Calculated properties

formula; space group; system; functional; remark; result
Li5In2VS8; No. 111; -; HSE06; -; net moment 0.00 μB per atom
K2MnH4; No. 62; -; r2SCAN; -; "shear modulus 6 GPa; Young's modulus 17 GPa"
W2Ge; No. 11; -; r2SCAN; -; energy of formation 0.10 eV per atom
Cs4PH2I3; No. 42; -; r2SCAN; -; bulk modulus 12 GPa
NaRuAlH6; No. 216; -; HSE06; -; calculated least direct gap 1.91 eV
half-Heusler YPdSb; -; -; r2SCAN; -; volume 23.7 Å³ per atom
PdOsS3; No. 194; -; r2SCAN+rVV10; -; net moment 0.00 μB per atom
TaV4B4; No. 139; -; r2SCAN; -; net moment 0.00 μB per atom
NiSc2Se5; Cm; -; r2SCAN+rVV10; the magnetic order is undecided; "largest atomic moment 0.79 μB; magnetisation 0.02 T; size of the spin polarisation at Fermi level 42 %; lead of parallel spins over the best other order 0.0 meV per magnetic atom"
MnTcO3; R-3; -; r2SCAN+U; -; net moment per magnetic atom with spins free to turn 1.00 μB
AgPt2S3; No. 131; -; r2SCAN; -; energy of formation -0.33 eV per atom
Co8Pd; No. 139; compare: mixture; PBEsol; -; band gap in PBEsol 0.00 eV
CoZn2In; No. 59; -; r2SCAN+rVV10; -; "density 8.30 g/cm³; energy above competing phases 135 meV/atom; cohesive energy 2.67 eV/atom; states at Fermi level 0.30 per eV per atom"
GaMo3O6; No. 2; -; r2SCAN; -; energy of formation -1.80 eV per atom
Hf2Ti3C4; C2/m; -; r2SCAN+DMFT at 600 K with a fixed double counting; -; magnetic ions' share of the states at the poorer edge of the gap by DMFT, taken as 0 if there is no gap or a wide band sets it 0.00 %
Nb4Fe7Sn; No. 164; -; PBEsol; the magnetic order is undecided; net moment 0.46 μB per atom